Computed values

formula	system	theory	remark	transition level above valence band of amorphous InGa3Zn2O8 (0/-1) [eV]
oxygen interstitial near the heterointerface of an amorphous HfO₂ film on amorphous InGa₃Zn₂O₈	2.5 Å inside amorphous HfO₂ from interface 1, 2×Hf + 1×O bonding in charge state +2, 3×Hf + 1×Zn in charge state -2	r2SCAN	one site in one model; a metastable level in HSE06; the defect moves or rebonds away from this site; the same calculation in HSE06 missed its lab check	1.70